Computed values

crystal & space group & case & method & remark & result \\
\hline
c-boron nitride & - & substitutional Sb on the B site (Sb(B)), defect charge +1, spin magnetic moment 1 μ_B & HSE06 & from a small supercell, whose images affect the defect strongly & on-site spring constant k_min of antimony in the most compliant direction 39.4 eV/Å²; on-site force constant of Sb along the intermediate principal axis 54.2 eV/Å²; maximum principal value of the onsite force-constant tensor Φ_ii of the antimony atom 54.2 eV/Å² \\
gas-phase electron-impact dissociative ionization e + AsHBr → AsBr⁺ + H + 2e & - & - & r2SCAN-D4//ωB97X-D3(BJ) & not checked against measurements & thermochemical onset at 0 K 11.56 eV \\
amorphous SiO2 with 4.1×10¹⁴ OH/cm² & - & reaction O-H* + RuO4 → O-RuO3(OH)*, A = 1.45 nm², P = 10 Pa & transition-state theory on HSE06-D3(BJ)//r2SCAN+rVV10 & r2SCAN+rVV10 missed its lab check on sticking probabilities; one patch of a glass that a learned potential made; the slab has a lower form & Arrhenius activation energy referenced to the adsorbed state at 250 °C 1.35 eV; common logarithm of the forward reaction rate coefficient (per second, from the adsorbed state) at 250 °C -2.0; log10 of the forward rate per site in s⁻¹ at 250 °C, ignoring the reverse reaction -7.4 \\
one Au atom on free-standing pristine monolayer InSe & - & - & HSE06+rVV10 on r2SCAN+rVV10 geometries & the same calculation in r2SCAN+rVV10 missed its lab check; may not be converged & energy at the penetration transition state, referenced to the free atom -0.49 eV \\
layered hexagonal (held flat) AlN with Mg on 8.33% of the cation sites and Zr on 8.33% of the cation sites & - & stress-free, one quasi-random Al40Mg4Zr4N48 cell & r2SCAN+rVV10 & - & volume per cation site 20.57 Å3; c/a ratio 1.265 \\
hydroxylated m-ZrO2(-111) with 4.5 × 10¹⁴ bridging OH/cm² & - & reaction O-H* + MoOF4 → O-MoOF3* + HF, A = 1.33 nm², P = 10 Pa & transition-state theory on optB88-vdW//r2SCAN+rVV10 & r2SCAN+rVV10 missed its lab check on sticking probabilities; a lower path may exist; includes a rearrangement of the surface & Arrhenius activation energy referenced to the adsorbed state at 250 °C 0.71 eV; common logarithm of the forward reaction rate coefficient (per second, from the adsorbed state) at 250 °C 6.0 \\
free-standing cubic (P-43m) HfO2(111) slab with 5 cation layers & - & after replacement of 2 O with 2 NH per 44 Å² on each of the two surfaces & r2SCAN on r2SCAN+rVV10 geometries & not checked against measurements; the film left that phase as it relaxed, and what it became depends on the search; sensitive to the arrangement of H & magnitude of the vacuum potential step across the slab 1.94 eV \\
TaPt2 & Cmcm & r2SCAN structure, axes c < b < a & HSE06 + Boltzmann transport with a constant mean free path & the same calculation in r2SCAN missed its lab check & Hall carrier concentration n_H at 295 K (from the magnitude of the mean R_H) 4.39 ×10²² cm⁻³; 295 K Hall mobility per nm of MFP 0.854 cm2/V·s \\
khatyrkite (copper dialuminide) & - & substitutional vanadium on the Cu site & PBEsol & not checked against measurements & change in defect formation energy at -1.5% volumetric strain under hydrostatic deformation 53 meV; change in defect formation energy at +1.5% volumetric strain under hydrostatic deformation -51 meV; E_f(ε) − E_f(0) for biaxial strain ε = -2% in the (001) plane 152 meV; E_f(ε) − E_f(0) for biaxial strain ε = +2% in the (001) plane -137 meV; change in defect formation energy at -1% strain under uniaxial stress along [100] 22 meV; change in defect formation energy at +1% strain under uniaxial stress along [100] -21 meV \\
amorphous MoO3 with 4.1 OH per nm² (a model of molybdenum's native oxide) & - & reaction O-[C3H9Si]* + Hf(NMe2)4 → O-Hf(NMe2)3* + [C3H9Si]NMe2 (Hf(NMe2)4 = tetrakis(dimethylamido)hafnium) at a full inhibitor layer of (dimethylamino)trimethylsilane (bound by SiMe3(NMe2) + H* → SiC3H9* + C2H7N; 2.7 per nm²), 1.46 nm² cell, gas at 10 Pa & transition-state theory on optB88-vdW//r2SCAN+rVV10 & not checked against measurements; a structure isn't fully relaxed; from a constrained structure, not a true saddle; one patch of a glass that a learned potential made; with estimated vibrations & common logarithm of the forward reaction rate coefficient (per second, from the adsorbed state) at 250 °C -10.5 \\
YHg3 & P63/mmc & geometry optimized at the r²SCAN level & LAK & - & ρ₀λ product along a (constant mean free path approximation) 13.8 ×10⁻¹⁶ Ω m²; (ρ₀λ)_c, constant mean free path 14.1 ×10⁻¹⁶ Ω m²; ρλ product (constant mean free path, from the direction-averaged conductivity) 13.9 ×10⁻¹⁶ Ω m² \\
β-Si3N4 (0001) with surface densities of 6.0 nm⁻² for NH2 and 6.0 nm⁻² for NH & - & N atom (in Cl2H3HfN2; bonded to H, N and Hf) of the adsorbed product of the step N-HfCl3* + N2H4 → N-HfCl2(NHNH2)* + HCl (earlier: HfCl4 binds at N-H and loses Cl as HCl), surface coverage 0.67 nm⁻² & r2SCAN ΔSCF on r2SCAN+rVV10 geometries & not checked against measurements; the product may have lower forms & N 1s BE shift (reference: N attached to N and 2 H in N2H4 vapor) -3.76 eV; initial-state N 1s CLS vs. N with 2 H and one N as nearest neighbors in N2H4 vapor -1.33 eV; ΔBE_final-state(N 1s) vs. N bonded to 2 H and N in N2H4(g) -2.43 eV \\
scission of SiF2* into SiF* and F* on Si-terminated MnP-type RhSi(011) (cell axes ordered b < a < c) & - & - & rev-vdW-DF2 & not checked against measurements & reaction energy with each species adsorbed separately 0.12 eV \\
(10-14)-oriented NiCl2 surface & - & reaction Ni* + Cl* + NH3(g) → Ni(NH2)* + HCl(g) at a top Ni atom (originally bonded to 5 Cl), 1.44 nm² supercell & r2SCAN+rVV10 & not checked against measurements & reaction energy of the ligand uptake step 0.73 eV \\
gaseous Ta(NtBu)(NH2)3 & - & name: triamido(tert-butylimido)tantalum & binary-encounter-Bethe (BEB) theory on Hartree-Fock orbitals with an ωB97M-V threshold & not checked against measurements; Hartree-Fock's electronic state may differ from DFT's & 70 eV total electron ionisation (EI) cross-section 25.3 Å²; 100 eV total electron ionisation (EI) cross-section 24.7 Å²; 200 eV total electron ionisation (EI) cross-section 19.8 Å²; 500 eV total electron ionisation (EI) cross-section 11.7 Å²; 1000 eV total electron ionisation (EI) cross-section 7.08 Å² \\
amorphous phase of In-Ga-Zn-O with 2:1:1 cation stoichiometry & - & Ga atom (bonded to 4 O; 3.09 Å from the defect) at an O vacancy (charge +2; the missing O was bonded to 3 In and 1 Zn; nearest metals Zn at 2.1 Å, In at 2.2 Å, In at 2.8 Å, In at 2.9 Å and Ga at 3.1 Å) & HSE06 on r2SCAN geometries & such values missed their lab check; a learned potential made the glass; includes a lasting rearrangement of the glass & C_Q (e²qQ/h) of ⁷¹Ga 14.5 MHz \\
single Pt atom on freestanding monolayer 1H-WSe2 with a V_W defect & - & at the site where it settles coming from above, 80 atoms per repeat unit of the sheet & HSE06+rVV10 on r2SCAN+rVV10 geometries & - & E_HOMO vs. vacuum level on the side with the atom -5.22 eV; ε_LUMO relative to E_vac on the atom's side -4.21 eV \\
rearranged PbI2⁺ → PbI + I⁺ (gas phase) & - & - & ωB97M-V//ωB97X-D3(BJ) & not checked against measurements & dissociation energy D_0 3.88 eV \\
the reaction hfac* → CF3C(O)CC(CF3)O* + H* on Ir(111) & - & hfac: hexafluoroacetylacetonate & r2SCAN+rVV10//rev-vdW-DF2 & the same calculation in rev-vdW-DF2 missed its lab check & activation energy (E_a) relative to the adsorbed reactant state 0.70 eV \\
GaN(10-10)-supported Ir_4 cluster (bare support) & - & lowest-energy structure found, unreacted with the surface & r2SCAN+rVV10 & this method missed its lab check; a larger cell may hold a lower, longer shape; the flat form isn't level & per-atom dissociation energy of the supported cluster into isolated adatoms 1.48 eV; ΔE for detaching one adatom to infinite separation on the surface 1.80 eV; formation energy per atom relative to the bulk metal 2.32 eV; E_b = (E_slab + n E_atom − E_cluster/slab)/n 5.26 eV; fragmentation energy, N → 2 + 2 atoms, both fragments adsorbed 1.85 eV \\
YNi4Si & Cmmm & top-surface normal (100), J ∥ [001], single crystal, p = 0, b > a setting & r2SCAN + a Boltzmann size-effect model & not checked against measurements; its bulk resistivity comes from a calculation that missed its lab check & thin-film resistivity at 295 K and 5 nm thickness 25.7 uOhm cm; thin-film resistivity at 295 K and 10 nm thickness 20.3 uOhm cm; thin-film resistivity at 295 K and 20 nm thickness 17.5 uOhm cm \\
clean ruthenium (0001) surface & - & (cyclopentadienyl)trimethoxohafnium adsorbed, surface cell area 1.01 nm² & RPBE//r2SCAN+rVV10 & not checked against measurements & non-dissociative adsorption energy (negative if bound) 0.37 eV \\
the intermediate in the aqueous cleavage of the Hf-N bond of Hf(NH2)3-NHHf(NH2)3 (a cluster model of a nitrogen-rich nitride of Hf) by F⁻ & - & 3 further explicit waters, etchant at 1 mol/L, a path on which the metal first binds the new group; at this point: with the bond whole and a new group other than water on the metal & ωB97M-V/SMD//B3LYP-D4 & - & Hf-N WBO (bond to leaving group) 0.43; q_IAO(central Hf) 1.53 e; IAO partial charge of the leaving nitrogen atom -0.95 e \\
CH2F2 on the (111) surface of rhodium & - & - & optB88-vdW//rev-vdW-DF2 & the same calculation in rev-vdW-DF2 missed its lab check on binding energies & Gibbs free energy change on adsorption (harmonic) at 200 °C and 10 Pa 0.76 eV; Gibbs free energy change on adsorption (harmonic) at 300 °C and 10 Pa 0.97 eV; Gibbs free energy change on adsorption (harmonic) at 400 °C and 10 Pa 1.17 eV \\
elementary step CHCCHCHCC* + * → CCCHCHCC* + H* on Mo(110) & - & - & rev-vdW-DF2 & this method missed its lab check & activation energy (E_a) relative to the adsorbed reactant state 1.12 eV \\
an O vacancy near the interface of HfO2/SiO2 on Si0.75Ge0.25(001) strained to Si & - & 1.2 Å into the amorphous SiO2 from interface 1, the upper (001) face of Si0.75Ge0.25 against SiO2, total charge +1, reaction: among the atoms of Si-H-Si, a step that breaks Si-H and forms O-H & HISS & one path at one site in one model; a more direct path may be much lower; the products have a lower arrangement; not checked against measurements & reverse reaction barrier 1.30 eV \\
(118)[1-10] symmetrical tilt grain boundary in C11b WSi2 & - & - & PBEsol & not checked against measurements & ideal work of separation 3.52 J m⁻² \\
gaseous W(OMe)3 & - & name: trimethoxotungsten & ωB97X-D3(BJ) & - & zero-point vibrational energy 3.418 eV \\
Cl-terminated Si0.5Ge0.5(100)-(2×1) (one Cl per dimer atom) after adsorption of 1.6 O atoms/nm² & - & removal of one surface atom as SiO(g), 1.23 nm² supercell & r2SCAN+rVV10 & not checked against measurements; a rebuilt layer, which a real surface needn't reach; an upper bound; one random arrangement of the alloy & minimum removal energy over the sites sampled, any ligands coming from the surface 4.83 eV \\
a stack of MoS2, WS2 and MoS2 (bottom to top) in AbA BcB CaC stacking & - & sites lettered from the bottom, anions in capitals, strained to a common lattice & r2SCAN+rVV10 & not checked against measurements & interlayer electron transfer from layer 1 up to layer 2 0.67 ×10¹² cm⁻²; interlayer electron transfer from layer 2 up to layer 3 2.71 ×10¹² cm⁻² \\
the gas-phase reaction W(NtBu)2(OH)2 → W(NtBu)2(OH) + OH & - & - & a collision-limit estimate on r2SCAN-D4//PBE0-D3(BJ) & not checked against measurements & upper-bound log10 k(p→∞) at 200 °C, with k in s⁻¹ -32.5; upper-bound log10 k(p→∞) at 300 °C, with k in s⁻¹ -23.6; upper-bound log10 k(p→∞) at 400 °C, with k in s⁻¹ -17.3 \\
moly disilicide & I4/mmm & substitutional In on the Si site at a stacking fault on the (110) plane, R = 1/4[1-11] & r2SCAN & not checked against measurements & segregation energy at the site closest to the fault plane (negative = bound) 0.004 eV; E_seg at the most stable site near the fault, negative for binding -0.048 eV \\